Calculations on zincblende CdS (+3% axial strain along [110] at fixed cross-section) with PET-OMat-S (machine-learned potential) yield an energy relative to the unstrained cell of 5.907 meV/atom and a uniaxial stress, positive in tension of 2.355 GPa.
With PBEsol+DMFT, we obtain for Mn5Ge2 in #15 a calculated band gap of 0.00 eV.